Simulation summary

With r2SCAN+U+rVV10 and PBEsol+U, we obtain for vanadium disulfide (Fmm2) a static εr of 16.7. Calculations on KGdTe4 (P4/nbm) with r2SCAN+rVV10 and PBEsol yield a static εr of 15.0. With r²SCAN, we obtain for BaPt2P3 (P21/c) a static εr of 28.8. With r2SCAN+U and HSE06, we obtain for Ba3Mn2ZrO9 (P6_3/mmc) a static εr of 22.2. Calculations on BaAu2SnSe4 (I222) with r2SCAN and r2SCAN+rVV10 yield a static εr of 12.8. With r2SCAN+U and HSE06, we obtain for Ba4NiSbO8 (Cmmm) a static εr of 14.8. With r²SCAN, we obtain for RhGeS (P2_1) a static εr of 27.8. With r2SCAN and HSE06, we obtain for nickel carbodiimide (P6_3/mmc) a static εr of 10.4. With r2SCAN and r2SCAN+rVV10, we obtain for olivine-type lithium zinc iodide a static εr of 8.7. With r²SCAN, we obtain for BeCdGe2P4 (I-4) a static εr of 12.1. Calculations on AuGeP (C2) with r²SCAN yield a static εr of 21.9. With r²SCAN, we obtain for Pr2SiO4Te (Pbcm) a static εr of 20.4.